DFT results

one Tl atom dissolved in the fluorosilicate dielectric (SiOF) with 7% F, charge +3, mean over cells' lowest sites | r²SCAN (remark: this method missed its lab check; the glass is a bond-switching model) | distance from Tl to its nearest atom: 2.20 Å